Computed values

[r2SCAN with a full core hole] amorphous indium gallium zinc oxide with an atomic ratio of In:Ga:Zn = 1:4:1, O atom (neighbours Zn at 1.88 Å (which has 4 O), Ga at 1.89 Å (5 O), Zn at 1.99 Å (4 O), Ga at 2.15 Å (5 O)), melt-quench model no. 7, without defects, 1 eV smearing, energy calibration from the experimental ZnO peak position (remark: such values missed their lab check; a learned potential made the glass): O K-edge absorption onset at a cross section of 0.25 Mb = 532.54 eV, centre of gravity of the oxygen K-edge X-ray absorption spectrum over 528–548 eV = 539.19 eV, O K-edge XAS peak position (1st of 3 peaks) = 533.8 eV, O K-edge absorption peak energy (2nd of 3 peaks) = 538.3 eV, O K-edge absorption peak energy (3rd of 3 peaks) = 543.3 eV
[r2SCAN with a full core hole] amorphous Ga-Zn oxide (Ga:Zn = 1:2), O atom (neighbours Zn at 1.94 Å (which has 4 O), Zn at 1.99 Å (4 O), Zn at 2.00 Å (4 O), Zn at 2.00 Å (4 O)), defect-free, quenched sample 2, 1 eV broadening, energy scale calibrated to ZnO's measured peak (remark: such values missed their lab check; a learned potential made the glass): O K-edge absorption onset at a cross section of 0.25 Mb = 532.44 eV, centre of gravity of the oxygen K-edge X-ray absorption spectrum over 528–548 eV = 538.48 eV, O K-edge XAS peak position (1st of 2 peaks) = 535.1 eV, O K-edge absorption peak energy (2nd of 2 peaks) = 544.7 eV